Fm$\bar{3}$m Pt(110)/Fm$\bar{3}$m Fe$_3$Al(110) stack; r2SCAN+rVV10; work of separation 5.04 J m-2; shortest film–substrate distance 2.50 Å; contact potential difference Φ(film) − Φ(substrate) 0.646 eV